[PBEsol + Landauer transport] N at the Σ9 (114)[1-10] symmetric tilt grain boundary in bcc Mo, interstitial, 2.37 solute atoms per nm² (remark: the same calculation in r2SCAN missed its lab check on pure metals' clean boundaries): solute contribution to the specific grain boundary resistance = 0.074 fΩ m², resistance-area product = 0.915 fΩ m², mean electron reflectance = 53.7 %, Landauer conductance per unit area = 0.5865 ×10¹⁵ S/m²
[r²SCAN + Landauer transport] symmetric Σ5 [001] tilt grain boundary on the (310) plane of CsCl-type NiAl containing Si in place of Al, solute coverage of 3.86 nm⁻² (remark: this method missed its lab check on pure metals' clean boundaries; may not be converged): solute contribution to the specific grain boundary resistance = 0.217 fΩ m², resistance-area product = 0.792 fΩ m², mean electron reflectance = 44.2 %, Landauer conductance per unit area = 0.5585 ×10¹⁵ S/m²